Compound & System & Functional & Remark & Result \\
\hline
the aqueous cleavage of the Si-O bond of Si(OSiH3)(OH)2-OH (a cluster model of SiO2) by H3PO4 with H3O⁺ & 3 further explicit waters, etchant at 1 mol/L, its parts already together, associative path & ωB97M-V/SMD//B3LYP-D4 & this method missed its lab check & electronic energy of the reactant complex relative to the separated reactants -52.5 kJ/mol; electronic energy of the first transition state relative to the separated reactants (Si-O forms and 2 H transfers) -4.9 kJ/mol; electronic energy of the first intermediate relative to the separated reactants (adduct) -30.7 kJ/mol; electronic energy of the second intermediate relative to the separated reactants (adduct) -28.0 kJ/mol; electronic energy of the second transition state relative to the separated reactants (Si-O breaks) -23.9 kJ/mol; electronic energy of the product complex relative to the separated reactants -55.0 kJ/mol \\
Zr-O bond breaking by H3PO4(aq) in ZrO2 modeled as a Zr(OH)3-OZr(OH)3 cluster & no extra explicit waters, [etchant] = 1 mol/L, route where the incoming group first coordinates the metal & ωB97M-V/SMD//B3LYP-D4 & this method missed its lab check; includes the metal's uptake of water; the metal may hold too few waters; forms with a further bridge, which can be much lower, were left out & electronic energy of the reactant complex relative to the separated reactants -82.2 kJ/mol; electronic energy of the first transition state relative to the separated reactants (Zr-O forms) -82.5 kJ/mol; electronic energy of the first intermediate relative to the separated reactants (with the bond whole and a new group other than water on the metal) -94.2 kJ/mol; electronic energy of the second transition state relative to the separated reactants (H transfer) -90.9 kJ/mol; electronic energy of the second intermediate relative to the separated reactants (with the bond whole and a new group other than water on the metal) -144.0 kJ/mol; electronic energy of the third transition state relative to the separated reactants (H transfer) -107.9 kJ/mol \\
breaking of the Zr–O bond in the ZrO2 model compound Zr(OH)3-OZr(OH)3 by ethanoic acid under aqueous conditions & extra explicit waters: 3, etchant: 1 M, path: new group binds to the metal first & ωB97M-V/SMD//B3LYP-D4 & this method missed its lab check; includes the metal's uptake of water; the metal may hold too few waters; forms with a further bridge, which can be much lower, were left out & electronic energy of the reactant complex relative to the separated reactants -147.8 kJ/mol; electronic energy of the first transition state relative to the separated reactants (Zr-O forms and H transfer) -134.4 kJ/mol; electronic energy of the first intermediate relative to the separated reactants (with the bond whole and a new group other than water on the metal) -182.3 kJ/mol; electronic energy of the second transition state relative to the separated reactants (H transfer) -146.4 kJ/mol; electronic energy of the second intermediate relative to the separated reactants (with the bond whole and a new group other than water on the metal) -150.8 kJ/mol; electronic energy of the third transition state relative to the separated reactants (Zr-O breaks) -139.4 kJ/mol \\
splitting of the Hf–N bond of Hf(OH)3-NH2 (a molecular model of the oxidised surface of hafnium nitride) on reaction with HCl in water & 3 extra explicit H2O, [preassociated etchant] = 1 M, via initial coordination of the entering group to the metal & ωB97M-V/SMD//B3LYP-D4 & this method missed its lab check; includes the metal's uptake of water; the metal may hold too few waters & electronic energy of the reactant complex relative to the separated reactants -226.9 kJ/mol; electronic energy of the first transition state relative to the separated reactants (Hf-Cl forms) -198.5 kJ/mol; electronic energy of the intermediate relative to the separated reactants (with the bond whole and a new group other than water on the metal) -229.2 kJ/mol; electronic energy of the second transition state relative to the separated reactants (Hf-N breaks and H transfer) -159.5 kJ/mol; electronic energy of the product complex relative to the separated reactants -227.7 kJ/mol \\
H3PO4-assisted hydrolysis of the Si–H bond of the silicon cluster model SiH2(SiH3)-H in aqueous solution & 3 extra explicit H2O, [etchant] = 1 M, direct route, no adduct & ωB97M-V/SMD//B3LYP-D4 & this method missed its lab check & electronic energy of the reactant complex relative to the separated reactants -21.4 kJ/mol; electronic energy of the transition state relative to the separated reactants (Si-O forms, Si-H breaks and 3 H transfers) 85.6 kJ/mol; electronic energy of the product complex relative to the separated reactants -54.3 kJ/mol \\